First-principles data

At the r2SCAN+SOC level, neutral Vac_Sc in Sc₃Cu₄Sn₂ (P31m, trigonal) (27-atom cell, from the pure elements) (remark: doubtful: it includes the strain energy of another functional's geometry) shows a defect formation enthalpy ΔHf of 2.56 eV.

According to rVV10, a neutral Se vacancy (site 1 of 6) in Ga3AlTeSe3 (P3m1) (64-atom cell, from the pure elements) (remark: doubtful: the cell, or its vacuum, may be too small for this result) has a defect formation enthalpy ΔHf of 2.58 eV.

According to DFT (r2SCAN), neutral Vac_Mg in Mg₂HfIn (P4/mmm, tetragonal) (32-atom cell, from the pure elements) has a defect formation enthalpy ΔHf of 1.56 eV.

At the DFT (r2SCAN) level, neutral Vac_Y in YNi₄In (F4̄3m, cubic) (24-atom cell, from the pure elements) shows a defect formation enthalpy ΔHf of 2.89 eV.

At the r2SCAN+SOC level, a neutral H interstitial in Y3Au2Ag3 (P31m) (24-atom cell, from the pure elements) (remark: doubtful: it includes the strain energy of another functional's geometry) shows a defect formation enthalpy ΔHf of -0.26 eV.

According to DFT-PBEsol, neutral Vac_Cl in Cs₂PtCl₄ (P4/mmm, tetragonal) (28-atom cell, from the pure elements) has a defect formation enthalpy ΔHf of 3.01 eV.

At the r2SCAN+rVV10 level, a neutral Y-on-Al antisite in Y3PdNiCuAl3 (P3) (27-atom cell, from the pure elements) shows a defect formation enthalpy ΔHf of 1.46 eV.

At the DFT-PBEsol level, neutral Asᵢ in Y₈As₄PSe₃ (R3̄m, rhombohedral) (32-atom cell, from the pure elements) shows a defect formation enthalpy ΔHf of 3.32 eV.

According to SCAN+rVV10, a neutral Ta vacancy (4-fold site) in Ta5GaSi2 (I4/mcm) (32-atom cell, from the pure elements) (remark: doubtful: it includes the strain energy of another functional's geometry) has a defect formation enthalpy ΔHf of 3.82 eV.

According to r2SCAN+D3(BJ), neutral Te_Se in PtSeTe (P3̄m1, trigonal) (24-atom cell, from the pure elements) has a defect formation enthalpy ΔHf of -0.07 eV.

At the DFT (r2SCAN) level, neutral Vac_Ti (site 2 of 3) in ZrTi₅C₆ (P4/mmm, tetragonal) (48-atom cell, from the pure elements) shows a defect formation enthalpy ΔHf of 9.27 eV.

According to SevenNet-l3i5 (machine-learned potential), a neutral Co vacancy (site 1 of 4) in NbMoCo8Al2 (P3m1) (36-atom cell, from the pure elements) has a defect formation enthalpy ΔHf of 0.97 eV.

At the DFT-PBEsol level, neutral Vac_F (site 2 of 3) in ZnInF₅ (C2/c, monoclinic) (28-atom cell, from the pure elements) shows a defect formation enthalpy ΔHf of 4.51 eV.

According to hybrid DFT (HSE06), neutral Vac_Sn (site 5 of 6) in Sn₃Si₂ (Cm, monoclinic) (30-atom cell, Si-rich) (remark: doubtful: it includes the strain energy of another functional's geometry) has a defect formation enthalpy ΔHf of 1.79 eV.

At the SevenNet-0 (machine-learned potential) level, neutral Vac_As in Al₅P₃As₂ (C2, monoclinic) (30-atom cell, from the pure elements) shows a defect formation enthalpy ΔHf of 3.61 eV.

According to DFT (r2SCAN), neutral Hf_Pt in MgHfPtZn (F4̄3m, cubic) (32-atom cell, from the pure elements) has a defect formation enthalpy ΔHf of 4.62 eV.

According to DFT (LDA), neutral Hᵢ in HgGaAlS₃Se (P1, triclinic) (35-atom cell, from the pure elements) (remark: doubtful: it includes the strain energy of another functional's geometry) has a defect formation enthalpy ΔHf of 0.85 eV.

According to r2SCAN+D3(BJ), neutral S_Mo in WMo₂S₆ (Cm, monoclinic) (36-atom cell, from the pure elements) has a defect formation enthalpy ΔHf of 6.35 eV.

According to DFT (r2SCAN), neutral Zn_Ni (11-fold site) in ZrNi₅Zn₇ (C2, monoclinic) (26-atom cell, from the pure elements) has a defect formation enthalpy ΔHf of 0.23 eV.

According to hybrid DFT (HSE06), neutral Vac_Ti in Mg₂TiGa (P4/mmm, tetragonal) (32-atom cell, from the pure elements) (remark: doubtful: it includes the strain energy of another functional's geometry) has a defect formation enthalpy ΔHf of 1.01 eV.

According to r2SCAN+D3(BJ), neutral Vac_S (next to 3 Ta) in TaWS₄ (P6̄m2, hexagonal) (24-atom cell, from the pure elements) has a defect formation enthalpy ΔHf of 3.03 eV.

According to SevenNet-0 (machine-learned potential), neutral Vac_Zn (3-fold site) in LaZn₃N₃ (P6₃/mmc, hexagonal) (42-atom cell, from the pure elements) has a defect formation enthalpy ΔHf of 2.66 eV.

At the DFT-PBEsol level, a neutral Te vacancy (next to 1 Hg and 3 Mg) in Mg2HgZnTe4 (Pm) (32-atom cell, from the pure elements) shows a defect formation enthalpy ΔHf of 1.98 eV.

According to DFT (LDA), neutral Ni_Pd (next to 4 Fe, 2 Ni and 6 Pd) in FePd₂Ni (P2/m, monoclinic) (32-atom cell, from the pure elements) (remark: doubtful: it includes the strain energy of another functional's geometry) has a defect formation enthalpy ΔHf of 0.27 eV.

At the hybrid DFT (HSE06) level, a neutral H interstitial in Zr7C2N5 (P-1) (28-atom cell, from the pure elements) (remark: doubtful: it includes the strain energy of another functional's geometry) shows a defect formation enthalpy ΔHf of 1.41 eV.

According to DFT-PBEsol, neutral Ag_Sc (8-fold site) in Sc₄PdAg₃ (P4/mmm, tetragonal) (32-atom cell, from the pure elements) has a defect formation enthalpy ΔHf of 0.70 eV.

At the rMS-RPBEl level, a neutral Te-on-Se antisite (site 1 of 3) in CdZn6Se3Te4 (R3m) (42-atom cell, from the pure elements) (remark: doubtful: it includes the strain energy of another functional's geometry) shows a defect formation enthalpy ΔHf of 0.28 eV.

At the DFT (r2SCAN) level, neutral Cuᵢ in BaRuSbO₆ (P312, trigonal) (27-atom cell, from the pure elements) shows a defect formation enthalpy ΔHf of 0.29 eV.

At the hybrid DFT (HSE06) level, neutral Cuᵢ in K₄HClBr₂ (P2/m, monoclinic) (32-atom cell, from the pure elements) shows a defect formation enthalpy ΔHf of 1.88 eV.

According to PET-OMat-S+D3(BJ) (machine-learned potential), a neutral Ba vacancy (6-fold site) in Ba2Ta2O7 (Cmcm) (44-atom cell, from the pure elements) has a defect formation enthalpy ΔHf of 9.36 eV.

At the MACE-MPA-0 (machine-learned potential) level, neutral As_Al (site 4 of 7) in Al₇P₆As (R3m, rhombohedral) (56-atom cell, from the pure elements) shows a defect formation enthalpy ΔHf of 2.46 eV.

According to DFT-PBEsol, neutral Vac_Mo (site 4 of 5) in WMo₈Pt₃ (P2/m, monoclinic) (24-atom cell, from the pure elements) has a defect formation enthalpy ΔHf of 2.71 eV.